Computed values

monoclinic Zn$_3$In$_2$Si$_3$N$_8$ (Pm), uniaxial [100] strain of -0.5%
functional: PBEsol
lattice parameter a: 5.624 Å
unit-cell parameter b: 3.133 Å
c: 10.48 Å
ρ$_{calc}$: 5.601 g/cm3
mean nearest-neighbor separation: 1.842 Å
shortest N–neighbor distance in the first coordination shell: 1.696 Å

cubic KBH$_4$ (F$\bar{4}$3m), +2% strain along [110], no Poisson relaxation
functional: PBE
remark: doubtful
conduction-band effective mass: 0.70 m0

orthorhombic GeSe$_2$ (Ibam), constrained to the SiSe$_2$ lattice
functional: PBE+D3(BJ)
mean nearest-neighbor separation: 2.382 Å
mean Ge-site bond distance (CN = 4): 2.382 Å

tetragonal CsInHf$_2$O$_6$ (P4/mmm)
functional: MACE-MPA-0 (machine-learned potential)
remark: without LO-TO splitting
highest Γ-point phonon frequency: 719 cm-1

rhombohedral BAlNP (R3m), (0001) in-plane biaxial strain of +1%
functional: SevenNet-l3i5 (machine-learned potential)
volume: 11.6 Å^3/atom

orthorhombic ordered Ga$_{0.5}$In$_{0.5}$Sb (Ima2)
functional: PET-OMAD-S (machine-learned potential)
volume: 31.5 Å^3/atom

rhombohedral ordered AgTa$_{0.5}$Nb$_{0.5}$O$_3$ (R3)
functional: LDA
hole conductivity effective mass (directional harmonic mean): 1.753 m0

tetragonal MnFeNi$_6$ (P4/mmm), under 10 GPa
functional: PBEsol
volumetric strain: -4.228 %

monoclinic TiMoH (Cm), uniaxial [001] strain of -2%
functional: PBEsol
d$_{max}$ from Ti to its first coordination shell: 1.875 Å
mean transverse strain ε$_{trans}$: 0.873 %

trigonal Sn$_3$S$_5$Se (P3m1)
functional: PBEsol
remark: doubtful: it includes the strain energy of another functional's geometry
heat of formation: -0.43 eV atom⁻¹

orthorhombic ordered Hf$_{0.5}$Ti$_{0.5}$WSi$_2$ (Pmm2)
functional: PBE
heat of formation: -0.24 eV atom⁻¹

CdMg3O4, sheet
functional: HSE06@PBE
calculated energy band gap: 3.12 eV